C<sub>2</sub>Cr<sub>2</sub>La (Fddd) was studied in r2SCAN meta-GGA, where its number of electrons in occupied 5d states per La atom equals 2.1, its number of electrons in occupied 4f states per La atom equals 0.2, its occupied La 4f band center relative to the Fermi level equals -2.10 eV, its number of electrons in occupied 3d states per Cr atom equals 4.9, its occupied Cr 3d band center relative to the Fermi level equals -2.36 eV and its number of electrons in occupied 2p states per C atom equals 3.3.

Within r2SCAN meta-GGA, BaLaInO4 (Pca21) is found to have a number of electrons in occupied 5s states per In atom of 0.5, a mean energy of the filled indium 5s states measured from the valence band edge of -4.78 eV, a number of electrons in occupied 5p states per In atom of 0.7, a mean energy of the filled indium 5p states measured from the valence band edge of -2.74 eV, a number of electrons in occupied 2p states per O atom of 5.0 and a mean energy of the filled oxygen 2p states measured from the valence band edge of -1.43 eV.

Ni<sub>5</sub>Zn (Pmmn) was studied in r2SCAN meta-GGA, where its number of electrons in occupied 3d states per Ni atom equals 8.9, its occupied Ni 3d band center relative to the Fermi level equals -2.06 eV, its number of electrons in occupied 3d states per Zn atom equals 10 and its occupied Zn 3d band center relative to the Fermi level equals -7.40 eV.

Al<sub>5</sub>CuTi<sub>6</sub> (Cmmm) was studied in r2SCAN meta-GGA, where its number of electrons in occupied 3d states per Ti atom equals 3.0, its occupied Ti 3d band center relative to the Fermi level equals -1.77 eV, its number of electrons in occupied 3d states per Cu atom equals 9.6, its occupied Cu 3d band center relative to the Fermi level equals -3.37 eV, its number of electrons in occupied 3p states per Al atom equals 2.5 and its occupied Al 3p band center relative to the Fermi level equals -3.11 eV.

Within r²SCAN+rVV10, Br<sub>4</sub>KORe (C2/m) is found to have a number of electrons in occupied 4p states per Br atom of 5.3 and an occupied Br 4p band center relative to the Fermi level of -2.87 eV.

Within r2SCAN meta-GGA, SrScIn2 (P4/mmm) is found to have a number of electrons in occupied 3d states per Sc atom of 1.8, an occupied Sc 3d band center relative to the Fermi level of -1.26 eV, a number of electrons in occupied 5s states per In atom of 1.4, an occupied In 5s band center relative to the Fermi level of -5.35 eV, a number of electrons in occupied 5p states per In atom of 2.6 and an occupied In 5p band center relative to the Fermi level of -1.77 eV.

Within r²SCAN+U, MoO<sub>4</sub>Ta (I4<sub>1</sub>md) is found to have a number of electrons in occupied 5d states per Ta atom of 2.4, a mean energy of the filled tantalum 5d states measured from the valence band edge of -5.83 eV, a number of electrons in occupied 4d states per Mo atom of 4.0, a mean energy of the filled molybdenum 4d states measured from the valence band edge of -3.38 eV, a number of electrons in occupied 2p states per O atom of 4.9 and a mean energy of the filled oxygen 2p states measured from the valence band edge of -5.08 eV.

Within r2SCAN meta-GGA, HfFe4As2 (P42/mnm) is found to have a number of electrons in occupied 4p states per As atom of 3.9 and an occupied As 4p band center relative to the Fermi level of -5.22 eV.

BrITl (I4/mmm) was studied in r²SCAN+rVV10, where its number of electrons in occupied 6s states per Tl atom equals 2.0, its mean energy of the filled thallium 6s states measured from the valence band edge equals -3.57 eV, its number of electrons in occupied 6p states per Tl atom equals 0.9, its number of electrons in occupied 5p states per I atom equals 5.0, its mean energy of the filled iodine 5p states measured from the valence band edge equals -1.73 eV and its number of electrons in occupied 4p states per Br atom equals 5.3.

Within r2SCAN meta-GGA, KBrF2 (R-3m) is found to have a number of electrons in occupied 3p states per K atom of 6.0, a mean energy of the filled potassium 3p states measured from the valence band edge of -11.20 eV, a number of electrons in occupied 4p states per Br atom of 4.6, a mean energy of the filled bromine 4p states measured from the valence band edge of -1.46 eV, a number of electrons in occupied 2p states per F atom of 5.5 and a mean energy of the filled fluorine 2p states measured from the valence band edge of -3.24 eV.

FeMn<sub>2</sub>O<sub>6</sub>Sn (P1) was studied in r²SCAN+U, where its number of electrons in occupied 3d states per Mn atom equals 5.0, its mean energy of the filled manganese 3d states measured from the valence band edge equals -3.64 eV, its number of electrons in occupied 3d states per Fe atom equals 5.7, its mean energy of the filled iron 3d states measured from the valence band edge equals -6.86 eV, its number of electrons in occupied 5s states per Sn atom equals 0.6 and its mean energy of the filled tin 5s states measured from the valence band edge equals -8.09 eV.

CsGeKTe<sub>3</sub> (P-1) was studied in r²SCAN+rVV10, where its number of electrons in occupied 4p states per Ge atom equals 2.5, its number of electrons in occupied 5s states per Te atom equals 1.8, its mean energy of the filled tellurium 5s states measured from the valence band edge equals -9.98 eV, its number of electrons in occupied 5p states per Te atom equals 4.6 and its mean energy of the filled tellurium 5p states measured from the valence band edge equals -1.30 eV.

La<sub>2</sub>O<sub>9</sub>Ti<sub>3</sub> (C2/m) was studied in r2SCAN meta-GGA, where its number of electrons in occupied 2p states per O atom equals 4.9 and its mean energy of the filled oxygen 2p states measured from the valence band edge equals -2.25 eV.

Within r2SCAN meta-GGA, Cu<sub>2</sub>GeNi (I4/mmm) is found to have a number of electrons in occupied 4p states per Ge atom of 3.2 and an occupied Ge 4p band center relative to the Fermi level of -4.61 eV.

Within r²SCAN+rVV10, MnSnTe<sub>4</sub>Tl<sub>2</sub> (I-42m) is found to have a number of electrons in occupied 6s states per Tl atom of 1.9, a mean energy of the filled thallium 6s states measured from the valence band edge of -4.91 eV, a number of electrons in occupied 6p states per Tl atom of 1.1, a number of electrons in occupied 3d states per Mn atom of 5.4, a mean energy of the filled manganese 3d states measured from the valence band edge of -3.18 eV and a number of electrons in occupied 5s states per Sn atom of 1.4.

Within r2SCAN meta-GGA, Al<sub>2</sub>Pd<sub>8</sub>Sc (Immm) is found to have a number of electrons in occupied 3d states per Sc atom of 1.7, an occupied Sc 3d band center relative to the Fermi level of -2.76 eV, a number of electrons in occupied 4d states per Pd atom of 9.4, an occupied Pd 4d band center relative to the Fermi level of -2.94 eV, a number of electrons in occupied 3p states per Al atom of 2.0 and an occupied Al 3p band center relative to the Fermi level of -3.65 eV.

Cl<sub>2</sub>Cs<sub>2</sub>MnO<sub>6</sub>V<sub>2</sub> (Cmm2) was studied in r²SCAN+U, where its number of electrons in occupied 2p states per O atom equals 4.8, its mean energy of the filled oxygen 2p states measured from the valence band edge equals -3.20 eV, its number of electrons in occupied 3p states per Cl atom equals 5.7 and its mean energy of the filled chlorine 3p states measured from the valence band edge equals -1.58 eV.

Within r2SCAN meta-GGA, LaCeAsO2 (I4mm) is found to have a number of electrons in occupied 4f states per Ce atom of 1.0, a mean energy of the filled cerium 4f states measured from the valence band edge of -1.76 eV, a number of electrons in occupied 4s states per As atom of 1.6, a mean energy of the filled arsenic 4s states measured from the valence band edge of -9.60 eV, a number of electrons in occupied 4p states per As atom of 3.8 and a mean energy of the filled arsenic 4p states measured from the valence band edge of -1.37 eV.

Within r²SCAN+rVV10, Br<sub>2</sub>Ge (P2<sub>1</sub>/c) is found to have a number of electrons in occupied 4s states per Ge atom of 1.9, a mean energy of the filled germanium 4s states measured from the valence band edge of -5.87 eV, a number of electrons in occupied 4p states per Ge atom of 1.7, a number of electrons in occupied 4p states per Br atom of 5.2 and a mean energy of the filled bromine 4p states measured from the valence band edge of -2.04 eV.

CuMnO<sub>8</sub>Se<sub>2</sub> (C2/m) was studied in r²SCAN+U, where its number of electrons in occupied 3d states per Cu atom equals 9.2, its mean energy of the filled copper 3d states measured from the valence band edge equals -4.01 eV, its number of electrons in occupied 3d states per Mn atom equals 5.1, its mean energy of the filled manganese 3d states measured from the valence band edge equals -2.32 eV, its number of electrons in occupied 4p states per Se atom equals 1.4 and its mean energy of the filled selenium 4p states measured from the valence band edge equals -6.57 eV.

Ba3SnAs4 (Pnma) was studied in r²SCAN+rVV10, where its number of electrons in occupied 5p states per Ba atom equals 6.0, its mean energy of the filled barium 5p states measured from the valence band edge equals -13.33 eV, its number of electrons in occupied 5s states per Sn atom equals 1.3, its mean energy of the filled tin 5s states measured from the valence band edge equals -7.83 eV, its number of electrons in occupied 5p states per Sn atom equals 2.4 and its number of electrons in occupied 4s states per As atom equals 1.7.

Within r2SCAN meta-GGA, Ga<sub>4</sub>Pt<sub>3</sub>RuY<sub>2</sub> (P-4m2) is found to have a number of electrons in occupied 4d states per Y atom of 1.8, an occupied Y 4d band center relative to the Fermi level of -2.74 eV, a number of electrons in occupied 4d states per Ru atom of 7.5, an occupied Ru 4d band center relative to the Fermi level of -1.94 eV, a number of electrons in occupied 5d states per Pt atom of 9.0 and an occupied Pt 5d band center relative to the Fermi level of -3.85 eV.

C8H19AlCl2N2 (P21) was studied in r²SCAN+rVV10, where its number of electrons in occupied 2p states per C atom equals 3.0, its mean energy of the filled carbon 2p states measured from the valence band edge equals -5.40 eV, its number of electrons in occupied 3p states per Cl atom equals 5.5 and its mean energy of the filled chlorine 3p states measured from the valence band edge equals -3.35 eV.

Within r²SCAN+rVV10, Cl<sub>5</sub>RbSrZn (C2/c) is found to have a number of electrons in occupied 4p states per Rb atom of 6.0, a mean energy of the filled rubidium 4p states measured from the valence band edge of -8.19 eV, a number of electrons in occupied 3d states per Zn atom of 10, a mean energy of the filled zinc 3d states measured from the valence band edge of -4.58 eV, a number of electrons in occupied 3p states per Cl atom of 5.8 and a mean energy of the filled chlorine 3p states measured from the valence band edge of -0.90 eV.